Computed values

[ωB97M-V//r2SCAN+rVV10] Si(100)-(2×1) with H-Si-Si-H surface dimers (one H per dimer atom), reaction Si-H* + RuCpEt(CO)2 → Si-RuEt(CO)2* + CpH (RuCpEt(CO)2 = dicarbonyl(cyclopentadienyl)(ethyl)ruthenium), 1.18 nm² cell (remark: not checked against measurements): reaction energy (from the separated reactants to the adsorbed products) = 0.61 eV, reaction energy (from the separated reactants to the separated products) = 1.46 eV, desorption energy of the gaseous product = 0.86 eV
[r2SCAN+rVV10//rev-vdW-DF2] Zn(acac)* → Zn* + acac* on the Rh(111) surface, acac: acetylacetonate (remark: this method puts whole depositions too far uphill; the slab's lower magnetic state isn't used): reaction energy (each species adsorbed separately) = 0.13 eV
[rev-vdW-DF2] the reaction CH3CN* → CH2CN* + H* on Mo(110) (remark: not checked against measurements): reaction energy (each species adsorbed separately) = 0.23 eV
[HSE06-D3(BJ)//r2SCAN+rVV10] otherwise clean Si0.5Ge0.5(001)-2×1, strained to the lattice of Si (−2.0%), reaction Ge2H5* → GeH2* + GeH3* (decomposition of an adsorbed fragment; the group's GeH3 moves to a surface Si atom that is two bonds from its site, and its Ge atom bonds to a surface Si atom that is bonded to its site) at the two atoms of one dimer (Si-Ge2H5 and Si-H), 2.36 nm² cell (remark: not checked against measurements; one random arrangement of the alloy): reaction energy (to the product, at the best site found) = -0.56 eV